Simulation summary

At the AM05 level, Ni2C [I4/mcm] shows a DOS within ~0.2 eV of EF of 0.419 states/eV per atom. At the SevenNet-0 (machine-learned potential) level, Al1 Li2 O4 Rh1 [P2/m] shows an E_form of -1.99 eV atom⁻¹.